{"compound": "Si₂CGe", "space_group": "Pmn2₁", "method": "PET-MAD-S 1.6 (machine-learned potential)", "formation enthalpy [eV/atom]": 0.16}
{"compound": "Ni₂PtPd", "space_group": "I4/mmm", "method": "DFT (LDA)", "electronic density of states near the Fermi level (within about 0.2 eV) [states/eV per atom]": 1.649, "average Fermi velocity [10⁵ m/s]": 2.442, "degree of spin polarisation around E_F [%]": -60.31, "largest atomic spin magnetic moment [μ_B]": 0.752}